HSE06 on r2SCAN geometries gives a Zn atom (bonded to 4 O; 2.58 Å from the defect) at interstitial H (charge -1; as a hydroxyl; nearest metals In at 2.4 Å, In at 2.5 Å, Zn at 2.6 Å, Zn at 2.8 Å and Ga at 3.1 Å) in a-InGaZnO<sub>4</sub> at a low density of 5.24 g/cm³ (remark: such values missed their lab check; a learned potential made the glass; metals trap two of the electrons, and in HSE06 such forms are almost never as stable as charge +1; includes a lasting rearrangement of the glass; the sign means little, as η is near 1) a ⁶⁷Zn quadrupole coupling C_Q (eQV_zz/h) of -29.2 MHz.